| crystal | space group | system | functional | remark | result |
|---|---|---|---|---|---|
| Cl6 Hg1 Rb1 Tl1 | P312, No. 149 | neutral interstitial lithium atom, supercell of 27 atoms | PBEsol | doubtful: the moment doesn't fit the electron count, so bands are partly filled on this k-mesh | net spin moment of the cell 0.750 μB; largest spin moment on one atom 0.074 μB |
| In2 Nb1 Se6 Ta2 | R32, No. 155 | (10-11) surface plane, d_slab = 15.2 Å | r2SCAN | - | surface energy 0.83 J/m² |
| RhSn4 | P4/nbm | (100) surface, 12.6 Å film | r2SCAN | - | mean distance to the nearest neighbour 2.657 Å; distance between the film's outermost nuclei 11.89 Å; shortest distance between two atoms 2.577 Å |
| ordered Sc0.2Al0.8N | Cm, No. 8 | oxygen on the nitrogen site (site 4 of 5), 1/15 substitution | DD-r2SCANH | doubtful | net spin moment of the cell 0.250 μB; largest spin moment on one atom 0.043 μB |
| LaPtPdIn | R3m | - | HSE06 | - | density of states within about 0.4 eV of the Fermi level 0.421 states/eV per atom |
| Pd1 Si3 Sr1 | Fmm2, No. 42 | - | HSE06 | - | calculated band gap 0.00 eV |
| D019 WCo3 | - | iridium on the tungsten site, 1/6 substitution | HSE12s | doubtful: the cell isn't fully relaxed | density of states within about 0.4 eV of the Fermi level 0.397 states/eV per atom; spin polarisation near the Fermi level -2.58 %; net spin moment of the cell 42.61 μB; largest spin moment on one atom 2.542 μB |
| SnGeSb4Te8 | Pm | sheet, 1 layer | PBEsol+D3 | doubtful | ionization potential 5.18 eV |
| Au2 Sb1 Sn2 | Cmc2_1, No. 36 | (010) surface plane, d_slab = 6.3 Å | r2SCAN | - | work function 4.39 eV |
| Pb2 Pd1 | - | film, in (100) orientation,, approximately 14 Å thick | PBEsol | - | work function 3.85 eV |
| CaZnO2 | Pnma | - | LDA | doubtful: it includes the strain energy of another functional's geometry | energy of formation -2.53 eV per atom |
| Ni1 Y2 Zn1 | - | film, in (110) orientation,, ≈10 Å thick, Y → Lu substitution at the outermost Y sites | HSE12 | - | work function 3.37 eV |